When BaPd(CO3)2 [R-3] is calculated with DFT-r2SCAN, the formation energy is -1.67 eV/atom.
We ran DFT-r2SCAN on Gd2NiSnO6 [P2_1/c] and found that its formation energy is -2.67 eV/atom.
We ran DFT-r2SCAN on lithium thioantimonate [P-42m] and found that its formation energy is -0.81 eV/atom.
When rhombohedral B13C2 is calculated with DFT-PBE, the formation energy is -0.07 eV/atom.
When KBe4As3 [R-3m] (no spin) is calculated with DFT-r2SCAN, the formation energy is -0.31 eV/atom.
We ran DFT-PBE on K2PtAs2 [Cmcm] and found that its formation energy is -0.36 eV/atom.
Measurements on La2Se3 (I-43d) find a formation enthalpy of -223 kcal/mol, or -1.93 eV/atom (298 K). We ran DFT-HSE06 on lanthanum(III) selenide [Pnma] and found that its formation energy is -2.29 eV/atom.
We ran DFT-r2SCAN on CaHgSb2 [P4/nmm] and found that its formation energy is -0.49 eV/atom.
We ran DFT-r2SCAN on La2CdZrO6 [P2_1/c] and found that its formation energy is -3.25 eV/atom.
When Pb6Mg2Ge11O30 [P3] is calculated with r2SCAN+rVV10, the formation energy is -1.85 eV/atom.
When KAlSn5 [Cmc21] is calculated with DFT-PBE, the formation energy is -0.11 eV/atom.
We ran DFT-PBE on LaCu2SbS4 [P2_1] and found that its formation energy is -0.83 eV/atom.
We ran DFT-r2SCAN on Li2PtH2 [I4/mmm] and found that its formation energy is -0.55 eV/atom.
We ran r2SCAN+rVV10 on Tl4Au5Te4 [C2/m] and found that its formation energy is -0.18 eV/atom.
We ran DFT-r2SCAN on RbFe2S3 [Cmcm] and found that its formation energy is -0.93 eV/atom.
When TlCuO [I-4m2] is calculated with r2SCAN+rVV10, the formation energy is -0.58 eV/atom.
We ran DFT-r2SCAN on ZrPtCu [Pnma] and found that its formation energy is -0.69 eV/atom.
As measured, VI3 (BiI3 type, R-3) has a formation enthalpy of -67 kcal/mol, or -0.726 eV/atom (298 K). We ran r2SCAN+rVV10 on vanadium triiodide [Cmcm] and found that its formation energy is -0.57 eV/atom.
When Li2BeS2 [Fdd2] is calculated with r2SCANh, the formation energy is -1.32 eV/atom.
When GdMg7 [Cmcm] is calculated with DFT-PBE, the formation energy is -0.04 eV/atom.
When ScBC3 [Pbam] is calculated with DFT-PBE, the formation energy is -0.28 eV/atom.
We ran r2SCAN+rVV10 on CsSnBi [Imm2] and found that its formation energy is -0.27 eV/atom.
We ran r2SCAN+U on LiScVO4 [Imma] and found that its formation energy is -2.95 eV/atom.
When LiFe3OsO8 [Cm] is calculated with DFT-r2SCAN, the formation energy is -1.44 eV/atom.